Simulation summary

DFT (r2SCAN) run on YAuF6 (P4/mmm) finished: energy of formation = -2.73 eV per atom